r²SCAN run on La2Pd2Al3 (space group No. 12) finished: unsigned quadrupole coupling constant (QCC) of Pd = 93.7 MHz, highest-frequency Pd NQR line = 26.5 MHz
r²SCAN run on LaRuRh2B (space group No. 123) finished: unsigned quadrupole coupling constant (QCC) of Ru = 106 MHz, highest-frequency Ru NQR line = 31.8 MHz, rhodium electric field gradient (V_zz) = -6.02 ×10²¹ V/m², asymmetry parameter η of the Rh EFG tensor = 0.52, boron electric field gradient (V_zz) = -0.21 ×10²¹ V/m², asymmetry parameter η of the B EFG tensor = 0.00
r²SCAN run on MgZr3Co2 (space group No. 123) finished: unsigned quadrupole coupling constant (QCC) of Co = 2.66 MHz, highest-frequency Co NQR line = 0.570 MHz
r²SCAN run on CsLiSeO3·2H2O (space group Cm) finished: unsigned quadrupole coupling constant (QCC) of Li = 0.070 MHz, highest-frequency Li NQR line = 0.036 MHz, selenium electric field gradient (V_zz) = -34.1 ×10²¹ V/m², asymmetry parameter η of the Se EFG tensor = 0.02
r2SCAN+rVV10 run on CuInSnSe4 (space group No. 74) finished: unsigned quadrupole coupling constant (QCC) of In = 41.1 MHz, highest-frequency In NQR line = 6.85 MHz, tin electric field gradient (V_zz) = -3.08 ×10²¹ V/m², asymmetry parameter η of the Sn EFG tensor = 0.32
r²SCAN run on PuZn3As3 (space group No. 148) finished: unsigned quadrupole coupling constant (QCC) of As = 34.8 MHz, highest-frequency As NQR line = 18.7 MHz
r2SCAN+rVV10 run on BaMgBiH (space group No. 156) finished: unsigned quadrupole coupling constant (QCC) of Mg = 0.868 MHz, highest-frequency Mg NQR line = 0.260 MHz, bismuth electric field gradient (V_zz) = -11.2 ×10²¹ V/m², asymmetry parameter η of the Bi EFG tensor = 0.00, unsigned quadrupole coupling constant (QCC) of Bi = 115 MHz, highest-frequency Bi NQR line = 19.1 MHz
r²SCAN run on PbCH5SBr3 (space group No. 6) finished: unsigned quadrupole coupling constant (QCC) of S = 26.1 MHz, highest-frequency S NQR line = 13.1 MHz
r²SCAN run on Ca2Pt4CuSi3 (space group No. 115) finished: unsigned quadrupole coupling constant (QCC) of Cu = 2.81 MHz, highest-frequency Cu NQR line = 1.40 MHz
r²SCAN run on ordered Ta0.5Nb0.5B (space group No. 38) finished: unsigned quadrupole coupling constant (QCC) of Nb = 20.0 MHz, highest-frequency Nb NQR line = 3.33 MHz
r²SCAN run on Sr3V2O3S4 (space group No. 173) finished: unsigned quadrupole coupling constant (QCC) of O = 1.22 MHz, highest-frequency O NQR line = 0.342 MHz
r2SCAN+U run on BiCu6O8 (space group No. 225) finished: unsigned quadrupole coupling constant (QCC) of O = 2.87 MHz, highest-frequency O NQR line = 0.846 MHz
r²SCAN run on Ba3SrPt3 (space group R-3) finished: unsigned quadrupole coupling constant (QCC) of Sr = 47.1 MHz, highest-frequency Sr NQR line = 7.85 MHz
r2SCAN+rVV10 run on C26H24Br2CoN4O8 (space group No. 2) finished: unsigned quadrupole coupling constant (QCC) of Br = 547 MHz, highest-frequency Br NQR line = 274 MHz
r2SCAN+U run on NiTcF6 (space group No. 148) finished: unsigned quadrupole coupling constant (QCC) of Tc = 2.14 MHz, highest-frequency Tc NQR line = 0.356 MHz, fluorine electric field gradient (V_zz) = 13.3 ×10²¹ V/m², asymmetry parameter η of the F EFG tensor = 0.27
r²SCAN run on Zr3Ni4Bi2Sb2 (space group No. 121) finished: unsigned quadrupole coupling constant (QCC) of Bi = 262 MHz, highest-frequency Bi NQR line = 43.0 MHz, antimony electric field gradient (V_zz) = 8.02 ×10²¹ V/m², asymmetry parameter η of the Sb EFG tensor = 0.41, unsigned quadrupole coupling constant (QCC) of Sb = 105 MHz, highest-frequency Sb NQR line = 30.6 MHz
r2SCAN+rVV10 run on ordered K0.5Na1.5Al2Se3 (space group No. 12) finished: unsigned quadrupole coupling constant (QCC) of Al = 12.1 MHz, highest-frequency Al NQR line = 3.64 MHz
r²SCAN run on ScZrRuCu (space group No. 99) finished: unsigned quadrupole coupling constant (QCC) of Zr = 8.62 MHz, highest-frequency Zr NQR line = 2.58 MHz, ruthenium electric field gradient (V_zz) = 3.23 ×10²¹ V/m², asymmetry parameter η of the Ru EFG tensor = 0.00, unsigned quadrupole coupling constant (QCC) of Ru = 36.0 MHz, highest-frequency Ru NQR line = 10.8 MHz
r2SCAN+rVV10 run on C8H4Cl2N2 (space group No. 15) finished: unsigned quadrupole coupling constant (QCC) of Cl = 69.1 MHz, highest-frequency Cl NQR line = 34.8 MHz
r2SCAN+rVV10 run on K2AgVS4 (space group No. 70) finished: unsigned quadrupole coupling constant (QCC) of S = 6.96 MHz, highest-frequency S NQR line = 4.00 MHz
r²SCAN run on CaTi2O5 (space group No. 63) finished: unsigned quadrupole coupling constant (QCC) of Ti = 13.1 MHz, highest-frequency Ti NQR line = 2.62 MHz
r2SCAN+rVV10 run on CsLiZrCl6 (space group No. 163) finished: unsigned quadrupole coupling constant (QCC) of Li = 0.0061 MHz, highest-frequency Li NQR line = 0.0031 MHz, zirconium electric field gradient (V_zz) = -0.55 ×10²¹ V/m², asymmetry parameter η of the Zr EFG tensor = 0.00, unsigned quadrupole coupling constant (QCC) of Zr = 2.34 MHz, highest-frequency Zr NQR line = 0.701 MHz
r²SCAN run on Sr2MgIr4Ga3 (space group No. 115) finished: unsigned quadrupole coupling constant (QCC) of Mg = 1.16 MHz, highest-frequency Mg NQR line = 0.349 MHz
r²SCAN run on Ba2SrIn (space group No. 123) finished: unsigned quadrupole coupling constant (QCC) of Sr = 15.0 MHz, highest-frequency Sr NQR line = 2.49 MHz, indium electric field gradient (V_zz) = -3.37 ×10²¹ V/m², asymmetry parameter η of the In EFG tensor = 0.00, unsigned quadrupole coupling constant (QCC) of In = 62.9 MHz, highest-frequency In NQR line = 10.5 MHz
r2SCAN+rVV10 run on SrLa2InN (space group No. 123) finished: unsigned quadrupole coupling constant (QCC) of La = 134 MHz, highest-frequency La NQR line = 28.7 MHz, indium electric field gradient (V_zz) = 2.73 ×10²¹ V/m², asymmetry parameter η of the In EFG tensor = 0.00, unsigned quadrupole coupling constant (QCC) of In = 51.0 MHz, highest-frequency In NQR line = 8.51 MHz
r2SCAN+U run on MgCrV(PO4)2F2 (space group P1) finished: unsigned quadrupole coupling constant (QCC) of Cr = 11.9 MHz, highest-frequency Cr NQR line = 5.99 MHz, vanadium electric field gradient (V_zz) = -6.46 ×10²¹ V/m², asymmetry parameter η of the V EFG tensor = 0.74, unsigned quadrupole coupling constant (QCC) of V = 8.13 MHz, highest-frequency V NQR line = 1.64 MHz
r²SCAN run on Ta4Nb4Rh (space group No. 139) finished: unsigned quadrupole coupling constant (QCC) of Nb = 32.7 MHz, highest-frequency Nb NQR line = 5.45 MHz, rhodium electric field gradient (V_zz) = 10.4 ×10²¹ V/m², asymmetry parameter η of the Rh EFG tensor = 0.00
r²SCAN run on RbBa2OsO6 (space group No. 14) finished: unsigned quadrupole coupling constant (QCC) of Ba = 56.2 MHz, highest-frequency Ba NQR line = 31.4 MHz
r²SCAN run on CsSr2TaO5 (space group No. 71) finished: unsigned quadrupole coupling constant (QCC) of Sr = 37.7 MHz, highest-frequency Sr NQR line = 6.27 MHz, tantalum electric field gradient (V_zz) = -23.8 ×10²¹ V/m², asymmetry parameter η of the Ta EFG tensor = 0.86, unsigned quadrupole coupling constant (QCC) of Ta = 1826 MHz, highest-frequency Ta NQR line = 360 MHz
r2SCAN+U run on CaCoSnO4 (space group No. 74) finished: unsigned quadrupole coupling constant (QCC) of Co = 105 MHz, highest-frequency Co NQR line = 22.0 MHz, tin electric field gradient (V_zz) = -10.0 ×10²¹ V/m², asymmetry parameter η of the Sn EFG tensor = 0.77
r²SCAN run on Bi2OSe2 (space group No. 72) finished: unsigned quadrupole coupling constant (QCC) of O = 1.55 MHz, highest-frequency O NQR line = 0.463 MHz, selenium electric field gradient (V_zz) = 18.4 ×10²¹ V/m², asymmetry parameter η of the Se EFG tensor = 0.57
r²SCAN run on CaLaPt2Ga2 (space group P-3m1) finished: unsigned quadrupole coupling constant (QCC) of La = 45.7 MHz, highest-frequency La NQR line = 9.80 MHz, gallium electric field gradient (V_zz) = 15.9 ×10²¹ V/m², asymmetry parameter η of the Ga EFG tensor = 0.00, unsigned quadrupole coupling constant (QCC) of Ga = 65.6 MHz, highest-frequency Ga NQR line = 32.8 MHz